[r²SCAN] RbNaOsF6 (P312): site moments (Os) = 1.01 μB